r²SCAN run on interface between LaC2 and 4H-SiC(000-1) finished: interface energy per unit area = 1.89 J/m²
r²SCAN run on interface between Mo2S3 and ZnO(0001) finished: interface energy per unit area = 1.13 J/m²
r²SCAN run on interface between AuZn and GaN(000-1) finished: interface energy per unit area = 1.11 J/m²
r²SCAN run on interface between TaSi2 and Si(110), with segregated Ba finished: interface energy per unit area = 1.60 J/m²
r²SCAN run on interface between Y2C and ZnS(001) finished: interface energy per unit area = -1.41 J/m²
r²SCAN run on interface between NbPt2 and GaN(000-1) finished: interface energy per unit area = 1.86 J/m²
r²SCAN run on interface between CoPt3 and ZnO(000-1) finished: interface energy per unit area = 1.67 J/m²
r²SCAN run on ErAu2 on AlGaSb2(001) finished: interface energy per unit area = 0.62 J/m²
r²SCAN run on Ti2N on Si(001) finished: interface energy per unit area = 1.45 J/m²
r²SCAN run on interface between LaIr5 and α-Ga2O3(0001) finished: interface energy per unit area = -0.64 J/m²
r²SCAN run on interface between Rh and InAs(110) finished: interface energy per unit area = 0.26 J/m²
r²SCAN run on Hf5Sn3 on ZnO(000-1) finished: interface energy per unit area = -3.20 J/m²
r²SCAN run on interface between RhGe and AlP(001) finished: interface energy per unit area = 1.13 J/m²
r²SCAN run on interface between ZrSi and diamond(110) finished: interface energy per unit area = 3.87 J/m²
r²SCAN run on interface between TaPt3 and Ge(110) finished: interface energy per unit area = 0.65 J/m²
r²SCAN run on interface between Co and SiGe(110) finished: interface energy per unit area = 1.00 J/m²
r²SCAN run on interface between Ru and ZnTe(110) finished: interface energy per unit area = 1.62 J/m²
r²SCAN run on LaCu2 on Ga2AsSb(001) finished: interface energy per unit area = -1.20 J/m²
r²SCAN run on interface between Ru2Si and Si(111), with segregated F finished: interface energy per unit area = -0.91 J/m²
r²SCAN run on interface between MoSi2 and InAlP2(110) finished: interface energy per unit area = 1.87 J/m²
r²SCAN run on interface between WN and AlGaAs2(001) finished: interface energy per unit area = -1.73 J/m²
r²SCAN run on CoSi on InAlAs2(001) finished: interface energy per unit area = 1.93 J/m²
r²SCAN run on interface between Lu3Si5 and AlGaAs2(001) finished: interface energy per unit area = 0.33 J/m²
r²SCAN run on interface between CoGa and ZnO(0001) finished: interface energy per unit area = 1.16 J/m²
r²SCAN run on interface between Eu and InGaP2(001) finished: interface energy per unit area = -2.41 J/m²
r²SCAN run on Ti2Ga on GaN(0001) finished: interface energy per unit area = -0.71 J/m²
r²SCAN run on interface between TiSi2 and Si(111), with segregated In finished: interface energy per unit area = 1.37 J/m²
r²SCAN run on interface between ZrIr2 and Si(110) finished: interface energy per unit area = -0.05 J/m²
r²SCAN run on interface between V3Ge and Si(111) finished: interface energy per unit area = 0.58 J/m²
r²SCAN run on interface between RhIn and Ge(110) finished: interface energy per unit area = 0.49 J/m²
r²SCAN run on Nb on BeTe(110) finished: interface energy per unit area = 0.35 J/m²
r²SCAN run on interface between MoNi3 and β-Ga2O3(100) finished: interface energy per unit area = 2.22 J/m²